Calculated properties

Within DFT (PBEsol), orthorhombic Ba3Ge2Si2 (Immm) (under 1.5 GPa pressure) is found to have a mean density of states in a window of roughly ±0.2 eV centred on EF of 0.579 states/eV per atom.

Within SevenNet-l3i5 (machine-learned potential), cubic YRu (Pm-3m) (uniaxially strained by -0.75% along [111]) is found to have an atomic volume of 19.9 Å^3/atom.